First-principles data

Task: estimate the r2SCAN result for a dilute Hf impurity in NiIr₂ [Immm].
Answer: ΔH_sol(Hf on Ni site) -1.32 eV, solution energy of Hf on the Ni site at saturation 2.07 eV, relaxation volume of Hf on the Ni site 9.5 Å3 and binding energy between a vacancy and substitutional hafnium on the nickel site -0.05 eV